Calculated properties

RbCs3TeSSe4 (Cm)
functional: HSE06
average bond length from Rb to its 7 closest atoms: 3.740 angstrom
average bond length from Cs to its 7 closest atoms: 3.713 angstrom